DFT results

Within HSE06 on r2SCAN geometries, interstitial Au at the perfect 60° dislocation in Si (silicon) (Fd-3m) (Burgers vector 1/2⟨110⟩, line along ⟨110⟩, glide plane (111), core structure: glide set, with a 5/7 ring and its core atoms paired along the line, one defect per 15.4 Å of line) (remark: the same calculation in r2SCAN missed its lab check) is found to have an E_b to the dislocation (q = +1, E_b > 0 attractive) of 1.88 eV and an E_b to the dislocation (q = -1, E_b > 0 attractive) of 2.59 eV.

Iridium replacing tantalum at the pure screw (1/2)⟨111⟩ dislocation in Ta (tantalum metal) (Im-3m) (Burgers vector 1/2⟨111⟩, line along ⟨111⟩, one defect per 8.5 Å of line) was studied in DFT-PBEsol (remark: the same calculation in r2SCAN missed its lab check; only the best place tried, as it's hardly bound or is repelled), where its segregation energy to the dislocation, sign chosen so that positive means attraction equals -0.08 eV.

W_C at the 90° Shockley partial in C (carbon) (Fd-3m) (Burgers vector 1/6⟨112⟩, line along ⟨110⟩, glide plane (111), core structure: glide set, with the double-period reconstruction, one defect per 10.1 Å of line) was studied in DFT-r2SCAN (remark: this method missed its lab check in Si), where its E_b to the dislocation (q = 0, E_b > 0 attractive) equals 5.81 eV, its E_b to the dislocation (q = +1, E_b > 0 attractive) equals 5.50 eV and its E_b to the dislocation (q = -1, E_b > 0 attractive) equals 6.26 eV.

Gallium replacing niobium at the pure screw (1/2)⟨111⟩ dislocation in Nb (niobium metal) (Im-3m) (Burgers vector 1/2⟨111⟩, line along ⟨111⟩, one defect per 8.5 Å of line) was studied in r2SCAN on PBEsol geometries (remark: this method missed its lab check in other metals), where its segregation energy to the dislocation, sign chosen so that positive means attraction equals 0.12 eV.